DFT results

formula	space group	case	method	remark	result
SrMg$_{6}$Zn$_{4}$	P$\bar{6}$m2, No. 187	neutral Zn vacancy (8-fold site), 33-atom host supercell, chemical potentials taken from the elemental phases	r2SCAN+D3(BJ)-ATM	-	formation energy 1.2 eV
CaMgZn2Al2	P-3m1	neutral Zn vacancy, 36-atom cell	r2SCAN+D3(BJ)-ATM	-	density of states within about 0.4 eV of the Fermi level 0.362 states/eV per atom
LuH$_{2}$Br	-	neutral Lu vacancy in a sheet, periodic cell with 32 atoms	DFT (r2SCAN)	-	height between the outermost atoms 6.966 Å; mean outward shift of the defect site's first shell of neighbours 0.350 Å; largest shift of a host atom 2.114 Å
Ru3Ir2Ni	P3m1	(11-20) surface, 5.4 Å film	DFT (PBEsol)	-	density of states within about 0.2 eV of the Fermi level 1.674 states/eV per atom
CsCaSbCl$_{6}$	P312, No. 149	Pb atom occupying a Sb lattice site, 25% Pb-doped	DD-PBE0	-	calculated widest gap near the Fermi level 3.707 eV; calculated gap between filled and empty levels 2.281 eV; net spin moment of the cell 1 μB; largest spin moment on one atom 0.238 μB
AgInBi	Immm, No. 71	(100)-oriented surface, 6.2-Å-thick slab	r2SCAN+SOC	doubtful	density of states within about 0.2 eV of the Fermi level 0.384 states/eV per atom
ZnGa$_{2}$SnN$_{4}$	I$\bar{4}$, No. 82	neutral Sn-on-Zn antisite, periodic cell with 40 atoms	DFT (LDA)	-	calculated widest gap near the Fermi level 0.766 eV; calculated gap between filled and empty levels 0.000 eV
MgZn6S7	R3m	neutral Zn vacancy (site 3 of 6), 42-atom cell	r2SCAN+rVV10	doubtful: the moment doesn't fit the electron count, so bands are partly filled on this k-mesh	net spin moment of the cell 1.748 μB; largest spin moment on one atom 0.267 μB